| Compound | Symmetry | Functional | Result |
|---|---|---|---|
| ReTc2N | P-6m2 | r2SCAN | Tc quadrupolar coupling constant CQ (absolute value) 15.4 MHz; highest nuclear quadrupole resonance frequency of technetium 2.56 MHz; principal EFG component Vzz at the N site 0.85 ×10²¹ V/m²; EFG asymmetry parameter η at the N site 0.00; N quadrupolar coupling constant CQ (absolute value) 0.419 MHz; highest nuclear quadrupole resonance frequency of nitrogen 0.315 MHz |
| hexagonal SrPd3CuB (strontium palladium copper boride) | P6/mmm | r2SCAN | Cu quadrupolar coupling constant CQ (absolute value) 28.5 MHz; highest nuclear quadrupole resonance frequency of copper 14.2 MHz; principal EFG component Vzz at the B site -0.51 ×10²¹ V/m²; EFG asymmetry parameter η at the B site 0.00; B quadrupolar coupling constant CQ (absolute value) 0.505 MHz; highest nuclear quadrupole resonance frequency of boron 0.252 MHz |
| trigonal In2HfF6 (indium hafnium fluoride) | P-3m1 | r2SCAN | Hf quadrupolar coupling constant CQ (absolute value) 236 MHz; highest nuclear quadrupole resonance frequency of hafnium 50.5 MHz; principal EFG component Vzz at the F site 6.52 ×10²¹ V/m²; EFG asymmetry parameter η at the F site 0.00 |
| K2MnNb6Cl18 | R-3 | r2SCAN+U | Mn quadrupolar coupling constant CQ (absolute value) 2.06 MHz; highest nuclear quadrupole resonance frequency of manganese 0.618 MHz; principal EFG component Vzz at the Nb site -7.53 ×10²¹ V/m²; EFG asymmetry parameter η at the Nb site 0.03; Nb quadrupolar coupling constant CQ (absolute value) 58.3 MHz; highest nuclear quadrupole resonance frequency of niobium 9.71 MHz |